rev-vdW-DF2 run on Q³ α-cristobalite SiO₂(101) surface (4.9 SiOH nm⁻²), band of the rock of CH3 bonded to Si (the highest in wavenumber of 3 such; 3 modes per cell) at the reacting site before the step O-SiMe3* + Al2Me6 → O-Al2Me5* + SiMe4 (earlier: SiMe3(NMe2) binds at O-H and loses NMe2 as HNMe2), slab model with a cell area of 1.6 nm² (remark: not checked against measurements) finished: integrated IR absorption intensity per cell, polarised along the surface normal = 18 km/mol
DFT (PBEsol) run on otherwise H-terminated Si(110), band of the Si-Cl stretch of Cl bonded to Si (mixed with the motion of the slab's own bonds; 3 modes per cell) at the reacting site after the step SiH2Cl2(g) → SiH2Cl* + Cl* (at two bonded surface atoms (bare Si and bare Si)), slab model with a cell area of 1.3 nm² (remark: not checked against measurements; the product may have lower forms; rough, from few k-points) finished: IR intensity per cell summed over both in-plane directions = 69 km/mol
r2SCAN+rVV10 run on β-Si3N4(0001) with 6.0 NH2 and 6.0 NH per nm², band of the antisymmetric N-H stretch of weakly hydrogen-bonded NH2 bonded to Si (2 modes per cell) at the reacting site after the step Ru(dmbd)(CO)3 → Ru(dmbd)(CO)2* + CO (dmbd = 2,3-dimethylbutadiene), 1.5 nm² cell (remark: not checked against measurements; the product may have lower forms) finished: integrated IR absorption intensity per cell, polarised along the surface normal = 1.3 km/mol